Calculations on trigonal GaB2As3 [P3m1, No. 156] with MACE-MPA-0 (machine-learned potential) yield a formation enthalpy of 0.06 eV/atom.
Calculations on monoclinic SrSnO2 [P2_1/m, No. 11] with LDA yield a formation enthalpy of -2.30 eV/atom.
With PBEsol, we obtain for orthorhombic InAl5As6 [Pmm2, No. 25] a formation enthalpy of -0.39 eV/atom.
With PBE, we obtain for orthorhombic HfTaW2Si4 [Pmmm, No. 47] (remark: doubtful: it includes the strain energy of another functional's geometry) a formation enthalpy of -0.07 eV/atom.